Compound & Space group & System & Method & Vacuum work function [eV] \\
\hline
Heusler Ni$_2$NbSn (331) surface & - & spin-unpolarized & DFT (LDA) & 4.80 \\
Nb$_5$Ru (131) surface & Cmmm & - & DFT (r2SCAN) & 4.40 \\
NaTl (0001) surface & P6$_3$/mmc & - & r2SCAN+rVV10 & 2.26 \\
LaAl$_4$ (112) surface & I4/mmm & - & r2SCAN+rVV10 & 4.01 \\
PbSn (110) surface & F$\bar{4}$3m & - & r2SCAN+rVV10 & 4.13 \\
CaAs$_2$P (1$\bar{1}$0) surface & P$\bar{1}$ & - & r2SCAN+rVV10 & 4.95 \\
Ni3Sn & P63/mmc & (11-20) surface, no spin & DFT-PBEsol & 4.37 \\
Ta$_3$In (221) surface & Pm$\bar{3}$n & - & DFT (r2SCAN) & 4.07 \\
WAl & Fd-3m & (210) surface & DFT (r2SCAN) & 4.25 \\
RuMo$_{17}$N$_{36}$ (010) surface & Cm & - & DFT (r2SCAN) & 4.43 \\
Hf$_2$ReB$_2$ (211) surface & P4/mbm & - & DFT (r2SCAN) & 4.06 \\
Sc$_5$Co$_2$Ir (112) surface & I4/mcm & - & DFT (r2SCAN) & 3.12 \\
Ra$_5$Rh$_{14}$B$_{10}$ (117) surface & Fmmm & - & DFT (r2SCAN) & 2.17 \\
ZrVW (110) surface & Imma & - & DFT (r2SCAN) & 3.83 \\
MgHf$_2$Pt$_2$ (201) surface & P4/mbm & - & DFT (r2SCAN) & 3.93 \\
Ti$_3$GaAl$_2$ (10$\bar{1}$0) surface & P$\bar{3}$m1 & - & DFT (r2SCAN) & 4.01 \\